compound  space group  system  method  result
KGaGeO₄  No. 173  lattice fixed to that of KGaSiO₄  PBEsol  average distance from each atom to its closest neighbor 1.899 Å; mean distance d_avg of the 4 nearest atoms from the Ge site 1.742 Å
tetragonal stannous oxide  -  (001) biaxial strain, ε = -1.6%  PBE+D2  DOS near E_F (about ±0.2 eV) 0.060 states/eV per atom
GaPN₂O  No. 8  biaxially strained by +3% in the (001) plane, cell otherwise fixed  HSE06@PBE  calculated band-gap energy 4.47 eV
gamma′-Fe₄C  -  ferromagnetic configuration  r2SCAN  total magnetic moment per atom 2.09 μB/atom